Calculated properties

- CuPt-ordered In₀.₅Al₀.₅P(11-20) (R3m, #160), d_slab = 6.0 Å: PBE+D3(BJ) VBM depth below vacuum 5.46 eV
- cubic IrSn₂(110) (Fm-3m, #225), d_slab = 9.0 Å: DFT (PBEsol) surface energy per unit area 1.09 J m-2
- orthorhombic MoReS₄ (Pmma, #51): vdW-DF2 average volume per atom 20.4 A^3/atom
- orthorhombic PtPdGeSi (Pmn2₁, #31): DFT (r2SCAN) density of states within about 0.4 eV of the Fermi energy 0.246 states/eV per atom
- tetragonal MgPbO₂ (P4mm, #99), two-dimensional crystal, 1L nanosheet: HSE06@PBE (remark: doubtful) electron affinity (EA) 1.52 eV
- orthorhombic ordered Si₀.₅Sn₀.₅ (Imm2, #44), neutral Si on the Sn site (site 3 of 3), Sn-rich environment, 30 atoms per supercell: DFT-LDA formation enthalpy -0.34 eV
- fcc Mg: LAK density of states within about 0.4 eV of the Fermi energy 0.417 states/eV per atom
- rutile HfO₂(110), d_slab = 6.9 Å: DFT (r2SCAN) average distance from each atom to its closest neighbor 1.987 Å, vertical distance between the film's topmost and bottommost nuclei 6.325 Å, shortest nearest-neighbor distance 1.909 Å
- monoclinic ordered GaAs₀.₈Sb₀.₂ (Cm, #8): PET-OMAD-S+D3(BJ) (machine-learned potential) E_f -0.22 eV/atom
- tetragonal ordered Al₀.₇₅In₀.₂₅ (I4/mmm, #139), Cd on the Al site (site 2 of 2), 1 in every 24 substituted: rev-vdW-DF2 density of states within about 0.4 eV of the Fermi energy 0.434 states/eV per atom
- orthorhombic CsRbSiBrI₅ (Imm2, #44): HSE06@PBE computed direct band gap 0.869 eV
- rhombohedral AgAl(11-20) (R-3m, #166), d_slab = 8.9 Å: DFT (PBE) WF 4.05 eV
- monoclinic ordered Ga₀.₂₅Al₀.₇₅As₀.₅Sb₀.₅ (Pm, #6): PBE+D3 E_f -0.29 eV/atom
- tetragonal Ti₂ZrSnO₈ (I-4, #82): SevenNet-l3i5 (machine-learned potential) (remark: doubtful: the cell and its end members may not have kept one structure) excess enthalpy over a mechanical mixture of I41/a TiZrO₄ and I41/a TiSnO₄ 2.378 meV atom⁻¹
- rhombohedral ScAl₂BiO₆ (R3, #146): MACE-MPA-0 (machine-learned potential) E_f -2.77 eV/atom
- cubic ZrPtSi(110) (F-43m, #216), d_slab = 10.7 Å: DFT (PBE) electron affinity (EA) 3.71 eV
- YPbPS (P4/mmm), (110) surface, 11.5 Å film: optB88-vdW WF 3.55 eV
- trigonal ordered HgSe₀.₅Te₀.₅(11-20) (P3m1, #156), d_slab = 9.1 Å: HSEsol computed direct band gap 1.297 eV
- CrPS4 (C2/m), neutral P-on-Cr antisite, 36-atom cell, from the pure elements: SevenNet-l3i5 (machine-learned potential) (remark: doubtful: it includes the strain energy of another functional's geometry) formation enthalpy 2.58 eV
- monoclinic ordered Hf₀.₈Ti₀.₂Se₂ (C2/m, #12): r²SCAN+D3(BJ) harmonic average of the effective mass of holes over crystal directions 0.246 m₀
- ScGaO3 (R3c), (11-20) surface, 10.3 Å film: hybrid DFT (HSE06) computed direct band gap 4.851 eV
- monoclinic Ba₂LaNbO₆ (C2/m, #12): MACE-MPA-0 (machine-learned potential) E_f -3.13 eV/atom
- NbW2S3Se3 (Cm): DFT-LDA (remark: doubtful: it includes the strain energy of another functional's geometry) E_f -0.92 eV/atom
- L12 Ni₃Fe: DFT-LDA magnetic moment per atom 1.19 μB/atom; vs experiment: saturation moment per atom 1.22 μB (single crystal, 300 K, atomically ordered, volume magnetization)